Computed values

| formula | symmetry | theory | remark | mixing enthalpy with respect to Fm-3m AlN and Fm-3m AlP [meV per atom] |
|---|---|---|---|---|
| Al$_{2}$PN | P4/mmm | HSE06 | doubtful: the cell and its end members may not have kept one structure | 663.9 |